Q: What does transition-state theory on r²SCAN+rVV10 give for the reaction Ru(C6H6)(chd) → C12H13Ru* + H* (by C-H scission; Ru(C6H6)(chd) = (benzene)(1,3-cyclohexadiene)ruthenium) at a full inhibitor layer of acetylacetone (enol) (bound by Hacac → C5H7O2* + ½ H2; 2.5 per nm²) on clean Ru(0001) (1.57 nm² cell, gas at 10 Pa) (remark: not checked against measurements; an unconfirmed saddle; assumes that the H is carried off; the inhibitors move aside, over an unknown barrier; with estimated vibrations)?
A: The base-10 logarithm of the per-site net rate in s⁻¹ at 150 °C, assuming no competing reactions is -3.6, the base-10 logarithm of the per-site net rate in s⁻¹ at 250 °C, assuming no competing reactions is -3.2 and the base-10 logarithm of the per-site net rate in s⁻¹ at 350 °C, assuming no competing reactions is -2.8.